## monoclinic HfO2, nitrogen–nitrogen complex (NO–NO), 3-fold Hf-coordinated O site (mean distance 2.08 Å) and 3-fold Hf-coordinated O site (mean distance 2.08 Å), total magnetic moment 1 μB for q = +3 and 2 μB for q = +2, metastable configuration for q = +2
DD-r2SCAN results
remark: it has rearranged away from the named sites; the host also self-traps holes; such barriers missed their lab check, and real ones can be far lower
classical activation energy for hole capture at charge +2, from the CC diagram: 0.26 eV
Marcus barrier for hole capture in charge state +2: 0.23 eV